compound, method, remark, BDE(0 K) [eV]
the gas-phase dissociation RuO2Br2 → RuO2Br + Br, B2GP-PLYP-D3(BJ)//ωB97X-D3(BJ), not checked against measurements, 2.16